Simulation summary

Q: What does PBEsol give for a Zn substitutional on In in Pd7In (#225) (1 in 4)?
A: The electronic density of states near the Fermi level (within about 0.4 eV) is 1.188 states/eV per atom.

Task: estimate the r2SCAN+D3(BJ)-ATM result for a neutral N vacancy in La2NTe (Cccm) (32-atom cell).
Answer: electronic density of states near the Fermi level (within about 0.4 eV) 0.588 states/eV per atom

Task: estimate the HSE06 result for a Sc substitutional on Ca (12-fold site) in Ca3Pd9B2Ge (#147) (1 in 9).
Answer: electronic density of states near the Fermi level (within about 0.4 eV) 0.277 states/eV per atom

Task: estimate the r²SCAN result for Ge substituting for Sb in Ga2SbS4 (I4/m) (1 in 4) (remark: doubtful: the average over energy may be far from the value at the Fermi level itself, and can even change the other way).
Answer: electronic density of states near the Fermi level (within about 0.4 eV) 0.311 states/eV per atom

Q: What does r²SCAN give for a Pb substitutional on In (next to 6 Au and 4 Cu) in Au3CuIn2 (#99) (1 in 8)?
A: The electronic density of states near the Fermi level (within about 0.4 eV) is 0.303 states/eV per atom.

Task: estimate the vdW-DF2 result for a neutral In-on-As antisite (5-fold site) in In3AsSb2 (Cm) (24-atom cell).
Answer: electronic density of states near the Fermi level (within about 0.4 eV) 0.387 states/eV per atom

Q: What does LDA give for a neutral Si monovacancy in FeAlSi (#107) (27-atom cell)?
A: The electronic density of states near the Fermi level (within about 0.4 eV) is 0.344 states/eV per atom, the spin polarization near EF is 30.48 %, the total spin moment per cell is 4.997 μ_B and the largest local spin magnetic moment μ_spin is 0.718 μ_B.

Q: What does HSE06 give for a neutral N monovacancy (site 2 of 4) in NbW2AlN4 (#6) (32-atom cell)?
A: The electronic density of states near the Fermi level (within about 0.4 eV) is 0.207 states/eV per atom.

Q: What does r²SCAN give for Eu5Pd2 (C2/c)?
A: The electronic density of states near the Fermi level (within about 0.4 eV) is 2.817 states/eV per atom, the spin polarization near EF is 83.24 % and the largest local spin magnetic moment μ_spin is 6.617 μ_B.

Q: What does PBEsol give for Zr6PdBi2 (P31m)?
A: The electronic density of states near the Fermi level (within about 0.4 eV) is 0.769 states/eV per atom.

Task: estimate the r²SCAN result for a neutral Ga-on-Pt antisite in ScPt2Zn2Ga2 (R-3m) (28-atom cell).
Answer: electronic density of states near the Fermi level (within about 0.4 eV) 0.365 states/eV per atom

Task: estimate the r²SCAN result for a Pb substitutional on Pt in Pt2Si3 (#194) (1 in 12).
Answer: electronic density of states near the Fermi level (within about 0.4 eV) 0.275 states/eV per atom

Q: What does HSE06 give for Ir substituting for Pt (next to 6 Al and 3 Zr) in ZrPtAl (P-62c) (1 in 12)?
A: The electronic density of states near the Fermi level (within about 0.4 eV) is 0.324 states/eV per atom.

Q: What does vdW-DF2 give for a neutral Ru antisite on the Ta site in Hf3TaRu2 (#123) (24-atom cell)?
A: The electronic density of states near the Fermi level (within about 0.4 eV) is 0.643 states/eV per atom.

Q: What does HSE06 give for a Re substitutional on Sn (6-fold site) in Pt2Sn3 (#194) (16.7% Re)?
A: The electronic density of states near the Fermi level (within about 0.4 eV) is 0.249 states/eV per atom, the spin polarization near EF is 23.44 %, the total spin moment per cell is 1.84 μ_B and the largest local spin magnetic moment μ_spin is 2.003 μ_B.

Q: What does rev-vdW-DF2 give for a Ti substitutional on Nb in TaNb (#227) (1 in 16)?
A: The electronic density of states near the Fermi level (within about 0.4 eV) is 1.427 states/eV per atom.

Q: What does HISS give for a neutral Zr-on-Sc antisite in ScZrSi (P4/nmm) (24-atom cell)?
A: The electronic density of states near the Fermi level (within about 0.4 eV) is 0.496 states/eV per atom.

Q: What does HISS give for a neutral Mg monovacancy (site 2 of 3) in Ba2Mg4In3Ga (#115) (30-atom cell) (remark: doubtful: the average over energy may be far from the value at the Fermi level itself, and can even change the other way)?
A: The electronic density of states near the Fermi level (within about 0.4 eV) is 0.450 states/eV per atom.

Task: estimate the HSE06 result for a Ni substitutional on Pd in Ti6PdSb (#200) (1 in 4).
Answer: electronic density of states near the Fermi level (within about 0.4 eV) 0.690 states/eV per atom

Task: estimate the PBEsol result for a Co substitutional on Pd (site 5 of 5) in MnPd12Au3 (#123) (1 in 24).
Answer: electronic density of states near the Fermi level (within about 0.4 eV) 1.161 states/eV per atom, spin polarization near EF -8.29 % and largest local spin magnetic moment μ_spin 3.903 μ_B

Q: What does optB88-vdW give for WSiGe (#65)?
A: The electronic density of states near the Fermi level (within about 0.4 eV) is 0.197 states/eV per atom.

Q: What does r²SCAN give for neutral H at an interstitial site in PdZn8 (#139) (27-atom cell)?
A: The electronic density of states near the Fermi level (within about 0.4 eV) is 0.248 states/eV per atom.

Q: What does MS0 give for a Si substitutional on Pt in B20 PtAl (12.5% Si)?
A: The electronic density of states near the Fermi level (within about 0.4 eV) is 0.263 states/eV per atom.

Task: estimate the HSE06 result for neutral C at an interstitial site in HfTa2Nb3N6 (#187) (48-atom cell).
Answer: electronic density of states near the Fermi level (within about 0.4 eV) 0.162 states/eV per atom